Computed values

r²SCAN gives Pt9CuZn2 (space group P4/mmm) an enthalpy of formation of -0.29 eV/atom.

LAK gives P3 Pt1 Te4 Y8 (space group R-3m) a density of states within about 0.4 eV of the Fermi energy of 0.499 states/eV per atom.

r²SCAN+rVV10 predicts that the (100) surface of RuB2 (space group Pmmn) (4.3 Å film) (remark: doubtful: it includes the strain energy of another functional's geometry) has a surface energy per unit area of 3.15 J/m2.

r²SCAN gives the neutral Ge vacancy (site 2 of 3) in Ge3 Si1 (space group Pmc21) (32-atom cell) (remark: doubtful: a label or description may not fit the structure that was computed) a maximum change in position of a host atom of 2.178 Å.